First-principles data

formula	case	functional	Pt-O distance (reacting bond in the first reactant) [Å]	Pt-O Mayer bond order (reacting bond in the first reactant)	Hirshfeld charge on the Pt in the first reactant [e]	Si-H distance (reacting bond in the second reactant) [Å]	Si-H Mayer bond order (reacting bond in the second reactant)	Hirshfeld charge on the Si in the second reactant [e]
gas-phase ligand exchange Pt(acac)2 + SiH(CH3)3 → PtH(acac) + Si(CH3)3(OC(CH3)(CHC(CH3)(O)))	acac: acetylacetonate	ωB97X-D3(BJ)	1.99	1.21	0.34	1.49	0.94	0.36